First-principles data

PBEsol run on diffusion of the interstitial C along the coincidence interface of tetragonal MoSi2(110) with Ru(0001), 7:19 lattice match, 4.2° rotation, strains of 1.6% and 1.3% in Ru (remark: the same calculation in r2SCAN missed its lab check; an idealized interface) finished: migration energy along [1̄11] = 1.53 eV, activation energy for in-plane migration normal to [1̄11] = 1.53 eV, lowest activation energy for migration along the boundary minus that in the bulk = 1.13 eV, migration barrier in the easiest direction minus the bulk's, plus the segregation energy = -2.33 eV